At the r2SCAN level, ScMg3In (R3m) shows a volume-normalised absorption cross-section of a small spherical particle in water over 400–700 nm of 15 μm²/μm³ and a volume-normalised absorption cross-section of a small spherical particle in water over 700–1350 nm of 4.3 μm²/μm³.
According to r2SCAN, MnRu3 (P63/mmc) has a volume-normalised absorption cross-section of a small spherical particle in water over 400–700 nm of 5.8 μm²/μm³ and a volume-normalised absorption cross-section of a small spherical particle in water over 700–1350 nm of 2.7 μm²/μm³.
According to r2SCAN, Sc2TiIr3 (P4/mmm) has a volume-normalised absorption cross-section of a small spherical particle in water over 400–700 nm of 13 μm²/μm³ and a volume-normalised absorption cross-section of a small spherical particle in water over 700–1350 nm of 3.7 μm²/μm³.
According to r2SCAN, EuB6 (#221) has a volume-normalised absorption cross-section of a small spherical particle in water over 400–700 nm of 5.7 μm²/μm³ and a volume-normalised absorption cross-section of a small spherical particle in water over 700–1350 nm of 10 μm²/μm³.
At the r2SCAN+rVV10 level, PuAuBi2 (P4/nmm) shows a volume-normalised absorption cross-section of a small spherical particle in water over 400–700 nm of 14 μm²/μm³ and a volume-normalised absorption cross-section of a small spherical particle in water over 700–1350 nm of 4.4 μm²/μm³.
At the r2SCAN level, La5IrAu2 (Pbam) shows a volume-normalised absorption cross-section of a small spherical particle in water over 400–700 nm of 27 μm²/μm³ and a volume-normalised absorption cross-section of a small spherical particle in water over 700–1350 nm of 5.2 μm²/μm³.
At the r2SCAN level, Sr2PtGe3 (Fmmm) shows a volume-normalised absorption cross-section of a small spherical particle in water over 400–700 nm of 13 μm²/μm³ and a volume-normalised absorption cross-section of a small spherical particle in water over 700–1350 nm of 6.8 μm²/μm³.
At the r2SCAN level, MgCo2Si (#123) shows a volume-normalised absorption cross-section of a small spherical particle in water over 400–700 nm of 19 μm²/μm³ and a volume-normalised absorption cross-section of a small spherical particle in water over 700–1350 nm of 4.9 μm²/μm³.
According to r2SCAN, Ti10Ge6C (P-31m) has a volume-normalised absorption cross-section of a small spherical particle in water over 400–700 nm of 14 μm²/μm³ and a volume-normalised absorption cross-section of a small spherical particle in water over 700–1350 nm of 5.2 μm²/μm³.
According to r2SCAN, Mg6RhIn (#166) has a volume-normalised absorption cross-section of a small spherical particle in water over 400–700 nm of 13 μm²/μm³ and a volume-normalised absorption cross-section of a small spherical particle in water over 700–1350 nm of 3.8 μm²/μm³.
At the r2SCAN level, TiNb2Ge (#63) shows a volume-normalised absorption cross-section of a small spherical particle in water over 400–700 nm of 14 μm²/μm³ and a volume-normalised absorption cross-section of a small spherical particle in water over 700–1350 nm of 3.9 μm²/μm³.
According to r2SCAN, MgPd6Sb2 (#12) has a volume-normalised absorption cross-section of a small spherical particle in water over 400–700 nm of 23 μm²/μm³ and a volume-normalised absorption cross-section of a small spherical particle in water over 700–1350 nm of 5.5 μm²/μm³.
According to r2SCAN, Zr6Sn2P (#189) has a volume-normalised absorption cross-section of a small spherical particle in water over 400–700 nm of 16 μm²/μm³ and a volume-normalised absorption cross-section of a small spherical particle in water over 700–1350 nm of 4.1 μm²/μm³.
According to r2SCAN, ordered PtSb0.5As0.5 (#156) has a volume-normalised absorption cross-section of a small spherical particle in water over 400–700 nm of 17 μm²/μm³ and a volume-normalised absorption cross-section of a small spherical particle in water over 700–1350 nm of 5.5 μm²/μm³.
According to r2SCAN, Pd5Zn2In (#139) has a volume-normalised absorption cross-section of a small spherical particle in water over 400–700 nm of 21 μm²/μm³ and a volume-normalised absorption cross-section of a small spherical particle in water over 700–1350 nm of 4.8 μm²/μm³.
At the r2SCAN level, Ba2In3Sn2 (#12) shows a volume-normalised absorption cross-section of a small spherical particle in water over 400–700 nm of 13 μm²/μm³ and a volume-normalised absorption cross-section of a small spherical particle in water over 700–1350 nm of 4.5 μm²/μm³.